Hg2PbSSe2 (P3m1) by r2SCAN => density 7.038 g/cm³, mean distance to the nearest neighbour 2.679 Å, lattice constant a 4.345 Å, lattice constant c 23.04 Å, mean distance from the Pb site to its 4 nearest neighbours 2.917 Å
TiV5 (P-3m1) by BEEF-vdW => density of states within about 0.2 eV of the Fermi level 1.840 states/eV per atom
AsGaS4 (I-4) by r2SCAN => formation energy -0.37 eV per atom
Ge2IrSr (R-3m) by PBEsol => lattice constant a 4.173 Å, lattice constant c 16.43 Å, density 8.548 g/cm³, mean distance to the nearest neighbour 2.675 Å, shortest distance from Sr to its first shell of neighbours 3.104 Å, longest distance from Sr to its first shell of neighbours 3.104 Å